{"compound": "clean Pt(111)", "system": "surface Pt atom (bonded to 9 Pt, and to N of the adsorbate; 0.2 Å above the adsorbate-free surface's top heavy atom; one of 2 alike) beside the adsorbed product of the step SiMe3(NMe2) → SiMe3* + NMe2*, surface concentration Γ = 0.94 nm⁻²", "method": "r2SCAN+rVV10", "remark": "the program warned about the relaxation's electronic state; the product may have lower forms", "shortest bond length Pt-Pt [Å]": 2.76, "longest bond length Pt-Pt [Å]": 2.97, "bond length Pt-N (to the adsorbate) [Å]": 2.13}